DFT results

According to r2SCAN, SrPt2AlSi in I-4m2 has an imaginary part of the interband dielectric function at 3 eV of 5.7 and an imaginary part of the interband dielectric function at 5 eV of 4.3.
At the r2SCAN shifted to the HSE06 gap level, LaSnSbO6 in P312 shows an ordinary-ray index of refraction at a wavelength of 589 nm of 1.91 and a nc(589 nm) of 1.88.
At the r2SCAN level, Sc4Os7Ge6 in Im-3m shows a reflectance (λ = 450 nm) of 49 %, a reflectance (λ = 550 nm) of 46 %, a reflectance (λ = 633 nm) of 49 % and a reflectance (λ = 650 nm) of 49 %.
At the r2SCAN level, Cl18HLi6Zr6 in P1, triclinic shows a band-gap shift per unit pressure of -12.8 meV/GPa, a calculated band gap volume deformation potential of 0.30 eV, a calculated direct-gap volume deformation potential aV of 0.32 eV and a bulk modulus under hydrostatic loading of 23.6 GPa.
At the r2SCAN+U level, SrCu(OH)4·H2O in P2/c, monoclinic shows a paramagnetic Curie–Weiss temperature of -2.8 K.
At the r2SCAN level, Ti2Fe2Ir2GaAl in P-4m2 shows a band-gap shift per unit pressure of 2.4 meV/GPa, a calculated band gap volume deformation potential of -0.55 eV, a calculated direct-gap volume deformation potential aV of -0.53 eV and a bulk modulus under hydrostatic loading of 232 GPa.
According to r2SCAN + spin-orbit coupling, Pt4Rh in R-3m, rhombohedral has a MAE density of 5.59 MJ/m³ and a MAE of 2.6 meV per magnetic atom.
According to r2SCAN, CoFeSi2Sr in I-4m2, tetragonal has a Fermi-level density of states of 0.41 per eV per atom.